First-principles data

Formula, Case, Method, Remark, "Trap energy ET − EV for the +2/+1 transition, with EV of 4H-SiC [eV]"
a C vacancy near the interface of SiO2 on the polar faces of 4H-SiC (model 3), "3.2 Å into the 4H-SiC from interface 2, the C face, (000-1), of 4H-SiC against SiO2, at a site bonded to 4 Si", r2SCAN meta-GGA, one site in one model; a metastable level in HSE06; a nearby site is lower; a lower state of another sort isn't counted; the same calculation in HSE06 missed its lab check, 0.88